Ga2AlNP2 in Imm2, -1% (001) biaxial strain / LDA / atomic volume: 16.1 Å3/atom
TiCu5 in F-43m / MACE-MPA-0 (machine-learned potential) / bulk modulus K: 135 GPa
Ga2Al3P4As in Imm2, -1.2% biaxial strain in the (010) plane / PBEsol (remark: without LO-TO splitting) / highest phonon wavenumber at q = 0 (without LO–TO splitting): 462 1/cm
HfNbTi2C4 in Pmm2 / PET-OMAD-S (machine-learned potential) / bulk modulus K: 251 GPa
Fe in Fm-3m, at 5 GPa / LDA (remark: doubtful) / elastic constant C44: 289.6 GPa / νH: 0.263 / longitudinal sound velocity vl (polycrystalline): 8.110 km/s / transverse elastic wave velocity in the polycrystal: 4.601 km/s / Debye temperature (elastic): 719.4 K [lab value: Fe (Im-3m) at ambient pressure: longitudinal speed of sound 5950 m/s, or 5.95 km/s (293 K), transverse speed of sound 3.26 km/s, Debye temperature 453 K (calorimetric, fit to whole heat capacity curve); Fe (bcc, Im-3m) at ambient pressure: Poisson's ratio 0.291]
Sn2HfO4 in P4_2/mbc, at the lattice parameters of Sn2TiO4 / r2SCAN / theoretical band gap: 1.74 eV
ZrTe2 (zirconium ditelluride) in R-3m / optB88-vdW / lowest ω_opt(Γ) (< 0 if imaginary): 18.42 1/cm
rock salt strontia, uniaxially strained by -0.8% along [111] / r2SCAN / energy difference ΔE with respect to the unstrained lattice: 0.474 meV/atom / uniaxial stress (+ tensile, − compressive): -1.096 GPa
In2GaAlP4 in R3m / B1WC / theoretical smallest valence-to-conduction band gap at the same k-point: 1.805 eV
InGaS2Se in Cm, +0.75% (001) biaxial strain / PBEsol / atomic volume: 24.5 Å3/atom
GaAlN2 in Pmmn, -3% biaxial strain in the (100) plane / vdW-DF-C09 / atomic volume: 8.6 Å3/atom
SrNiAuZn2 in Cmcm / BLYP / electronic DOS in a window of about ±0.4 eV centered on the Fermi energy: 0.519 states/eV per atom / Γ-point frequency of the computational cell's topmost phonon branch: 214.1 1/cm